IrAu (space group P6̄m2, #187) by BLYP -> net magnetic moment 0.2 μB/atom
MgNiSb (space group F-43m), on the lattice of MgPdSb by DFT (PBEsol) -> net magnetic moment 0.0 μB/atom
Ag₂CuRu (space group P3m1, #156), at the lattice parameters of Ag₂CuAl by DFT (LDA) (remark: doubtful) -> net magnetic moment 0.0 μB/atom
TiNiSn (space group F4̄3m, #216), at the lattice parameters of HfNiSn by PW91 -> net magnetic moment 0.0 μB/atom
TiWCuNi (space group F-43m), on the lattice of TiWMoNi by DFT (PBEsol) -> net magnetic moment 0.1 μB/atom
Ni₃O (space group P6₃22, #182) by DFT (LDA) -> net magnetic moment 0.1 μB/atom
TiCoAs (space group F4̄3m, #216), at the lattice parameters of TiCoSb by WC -> net magnetic moment 0.0 μB/atom
NiRuCu₂ (space group I4/mmm, #139) by DFT (PBEsol) -> net magnetic moment 0.4 μB/atom
PtRuAgAl (space group I-4m2), on the lattice of TiRuAgAl by DFT (LDA) (remark: doubtful) -> net magnetic moment 0.0 μB/atom
CuNi₂Si (space group Fm3̄m, #225), at the lattice parameters of LiNi₂Si by DFT (r2SCAN) -> net magnetic moment 0.0 μB/atom
VNi₃ (space group I4/mmm, #139), at the lattice parameters of NbNi₃ by DFT (LDA) -> net magnetic moment 0.0 μB/atom
InTiAlP₃ (space group P3m1, #156) by DFT (r2SCAN) -> net magnetic moment 0.2 μB/atom
NiCu₃ (space group Pm3̄m, #221), at the lattice parameters of PtCu₃ by DFT (PBE) -> net magnetic moment 0.0 μB/atom
NbNi₃ (space group I4/mmm, #139), at the lattice parameters of NbGa₃ by DFT (PBEsol) -> net magnetic moment 0.0 μB/atom
NiWMoAl (space group F4̄3m, #216), at the lattice parameters of TiWMoAl by DFT (LDA) -> net magnetic moment 0.0 μB/atom
C15 Laves phase BaRh₂ by DFT (LDA) (remark: doubtful) -> net magnetic moment 0.0 μB/atom
MoRuCo2 (space group P4/mmm), on the lattice of TaRuCo2 by DFT (PBE) -> net magnetic moment 0.0 μB/atom
VC₂ (space group P6/mmm, #191), at the lattice parameters of VB₂ by PW91 -> net magnetic moment 0.0 μB/atom
TiRuAl (space group I4mm) by DFT (r2SCAN) -> net magnetic moment 0.3 μB/atom
NiCl (space group Fm3̄m, #225) by DFT (r2SCAN) -> net magnetic moment 0.5 μB/atom
Hf₂VN₃ (space group I4/mmm, #139) by DFT (PBE) -> net magnetic moment 0.2 μB/atom
TiVCN (space group P3m1, #156) by DFT (PBE) -> net magnetic moment 0.2 μB/atom
VFe₂In (space group Fm3̄m, #225), at the lattice parameters of VFe₂Al by DFT (LDA) -> net magnetic moment 0.0 μB/atom